First-principles data

As measured, ZnSe (stilleite, F-43m) has a formation enthalpy of -0.848 eV/atom (298 K). At the DFT (r2SCAN) level, 4H-ZnSe (space group P63mc) shows an E_form of -0.85 eV/atom.

At the DFT (r2SCAN) level, CoRh14Pt (space group Amm2) shows an E_form of 0.02 eV/atom.